Computed values

r2SCAN molecular dynamics predicts that the recoil ejection of Cl from the surface of rearranged form of bare β-Ga2O3(010), then modified (O replaced by 2 Cl: 2.9 per nm²) (individual trajectory of chlorine recoiling perpendicularly outward from the very top of the slab, initial kinetic energy 5.041 eV, 1 Cl–Ga bond to the surface, 0 K, 1.37 nm² cell) has a force pulling the Cl back (at 10.12 fs) of 2.56 eV/Å, a force pulling the Cl back (at 22.29 fs) of 2.53 eV/Å, a force pulling the Cl back (at 37.25 fs) of 2.06 eV/Å, a force pulling the Cl back (at 55.08 fs) of 1.18 eV/Å, a force pulling the Cl back (at 82.08 fs) of 0.54 eV/Å and a force pulling the Cl back (at 118.08 fs) of 0.19 eV/Å.

r2SCAN molecular dynamics predicts that the recoil ejection of Cl from the surface of bare p(2×2) buckled-dimer (100) surface of germanium modified by adding 12.5 chlorine atoms per square nanometer (individual trajectory of chlorine recoiling perpendicularly outward from the very top of the slab, initial kinetic energy 4.793 eV, 1 Cl–Ge bond to the surface, 0 K, 1.28 nm² cell) has a force pulling the Cl back (at 10.25 fs) of 2.05 eV/Å, a force pulling the Cl back (at 22.34 fs) of 2.12 eV/Å, a force pulling the Cl back (at 36.59 fs) of 1.73 eV/Å, a force pulling the Cl back (at 53.71 fs) of 1.04 eV/Å, a force pulling the Cl back (at 73.73 fs) of 0.58 eV/Å and a force pulling the Cl back (at 100.05 fs) of 0.21 eV/Å.